Computed values

At the transition-state theory on rev-vdW-DF2//r²SCAN+rVV10 (no better than guessing on published processes) level, the initial uptake of trichloro(cyclopentadienyl)hafnium after the inhibitor acetylacetone (enol) (100 Pa; a layer with a one-molecule gap in each cell wherever it stays) on bare W(110) versus amorphous Si3N4 with surface densities of 4.3 nm⁻² NH2 and 4.3 nm⁻² NH (at 10 Pa precursor) (remark: this method missed its lab check on sticking probabilities; first steps on ideal surfaces, not a film's selectivity; one patch of a glass that a learned potential made; the slab has a lower form; this approach missed its lab check on selectivity; uptake on W(110) may be too high) shows an orders of magnitude by which uptake on W(110) is faster than on Si3N4 at 150 °C of 2.1 and an orders of magnitude by which uptake on W(110) is faster than on Si3N4 at 250 °C of 3.0.